Computed values

* cubic zirconium nitride(100) surface: r2SCAN ΔE_CH3* (r2SCAN) 0.17 eV
* CaMn2Bi2 [P-3m1], (0001) surface, slab: large: r2SCAN ΔE_CH3* (r2SCAN) 0.14 eV
* Ni6CuAl [P4/mmm], (112) surface, slab: large: r2SCAN ΔE_CH3* (r2SCAN) 0.24 eV
* IrBa3O5(100) surface [No. 71], slab: large: r2SCAN ΔE_CH3* (r2SCAN) -0.52 eV